Calculated properties

crystal  symmetry  system  experiment  functional  remark  result
cubic Pd-In compound Pd3In7  Im-3m  gallium-for-palladium substitution (Ga_Pd), site fraction 1/12  -  PBEsol  doubtful  substitutional energy 1.75 eV
Ca5MgS6  C2/m  neutral Ca vacancy (site 1 of 3), 36-atom cell  -  DD-r2SCANH  doubtful: the moment doesn't fit the electron count, so bands are partly filled on this k-mesh  calculated largest spacing between adjacent energy levels near the Fermi level 3.526 eV; calculated gap between the highest occupied and lowest unoccupied levels 0.000 eV; net spin magnetization integrated over the cell 1.5 Bohr magnetons; maximum site-projected spin moment 0.255 Bohr magnetons
tetragonal MgLu2Ge2 (magnesium lutetium germanide)  P4/mbm  (100) face, 7.1 Å thick film  -  BEEF-vdW  -  work function 3.46 eV
monoclinic Mg2Cd3Se2Te3 (010)  Cm  8.9 Å thick film  -  HSE06  -  calculated bandgap 2.65 eV
tetragonal Co-In-Al compound Co5InAl4 (101)  P4/mmm  8.4 Å thick film  -  PBEsol  -  work function 4.05 eV
orthorhombic Al2PAs (100)  Pmn21  5.9 Å thick film  -  PBEsol  -  calculated bandgap 1.08 eV
U2SbAsSe2  P21/m  (010) surface, 8.0 Å film  -  PBEsol+SOC  doubtful: differences from other cells or methods may come from unequal k-meshes, smearings or other settings  maximum site-projected spin moment 1.874 Bohr magnetons; max. abs. orbital moment on a single atom 2.838 Bohr magnetons
HfNb2Ge (hafnium niobium germanide)  -  (001) thin film, thickness t ≈ 8 Å (ordered-cell indices), V substitution at the outermost Nb sites  -  BEEF-vdW  -  calculated bandgap 0.00 eV
cubic Ag-Cu compound AgCu2  Fd-3m  -  -  LDA  -  electronic DOS in a window of about ±0.4 eV centered on the Fermi energy 0.292 states/eV per atom
monoclinic Ba-Mg-Ga compound BaMg3Ga2 (110)  C2/m  8.8 Å thick film  -  r2SCAN+SOC  -  work function 3.03 eV
orthorhombic SrZnO2 (strontium zinc oxide)  Pna21  -  -  PBEsol  -  a-axis length 6.245 Å; unit-cell edge length b 7.192 Å; unit cell dimension c 5.517 Å; calculated density 4.960 g cm⁻³; average nearest-neighbour interatomic distance 2.060 Å; minimum interatomic distance 1.950 Å
rhombohedral Pd-Au-Sn compound Pd2AuSn4 (0001)  R-3m  9.2 Å thick film  -  optB86b-vdW  -  electronic DOS in a window of about ±0.2 eV centered on the Fermi energy 0.658 states/eV per atom
SrTiN2  -  (100) film, about 10 Å thick, with Ge for the outermost Ti  -  PBEsol  -  IP 3.92 eV
trigonal V6Ge2P  P31m  neutral vacancy on the vanadium sublattice (v_V) (14-fold site), supercell of 27 atoms  -  rev-vdW-DF2  -  electronic DOS in a window of about ±0.4 eV centered on the Fermi energy 0.808 states/eV per atom
trigonal La-Pd-Cu-Al compound La3Pd2CuAl3  P31m  gadolinium-for-lanthanum substitution (Gd_La), site fraction 1/9  -  HSE06  doubtful: it includes the strain energy of another functional's geometry  substitutional energy 0.06 eV
MgSc3Ru2  P4/mmm  Ni substituting for Ru, 1 in 8  -  r2SCAN+rVV10  -  substitutional energy 0.31 eV
orthorhombic Sr2Pd2SiGe5  Amm2  -  -  PBEsol  -  electronic DOS in a window of about ±0.4 eV centered on the Fermi energy 0.338 states/eV per atom; mixing energy relative to SrPdSi3 and SrPdGe3 in the I4mm structure 2.928 meV atom⁻¹
InTaO4  C2/m  (001) surface, 6.6 Å film  -  r2SCAN  -  calculated bandgap 2.58 eV
orthorhombic YTiO3  -  germanium-for-oxygen substitution (Ge_O) (4-fold site), site fraction 1/24  -  r2SCANh  -  calculated gap between the highest occupied and lowest unoccupied levels 0.925 eV; net spin magnetization integrated over the cell 6 Bohr magnetons; maximum site-projected spin moment 0.708 Bohr magnetons
trigonal AgAlS2 (silver aluminum sulfide)  P3m1  tin-for-aluminum substitution (Sn_Al), site fraction 1/9  undoped AgAlS2 (chalcopyrite, I-42d): band gap 3.13 eV  TASK  -  calculated largest spacing between adjacent energy levels near the Fermi level 1.687 eV; calculated gap between the highest occupied and lowest unoccupied levels 0.000 eV
rhombohedral Bi3Se4 (bismuth selenide)  R-3m  gallium-for-bismuth substitution (Ga_Bi) (site 2 of 2), site fraction 1/12  -  r2SCAN+D3(BJ)  -  electronic DOS in a window of about ±0.4 eV centered on the Fermi energy 0.292 states/eV per atom
rhombohedral Ti-Mo compound TiMo4  R-3m  -  -  HSE06  -  calculated bandgap 0.00 eV
cubic Sc4NiPt3Cu4Sn4  P-43m  -  -  PBEsol  -  calculated bandgap 0.00 eV
orthorhombic Cu2GeTe3 (010)  Imm2  6.3 Å thick film  -  GAM  doubtful: it includes the strain energy of another functional's geometry  γ_surf 0.18 J m⁻²